Computed values

Q: What does r²SCAN give for Mg2Cd3TeS4 (I-4m2)?
A: The bulk modulus K is 55 GPa.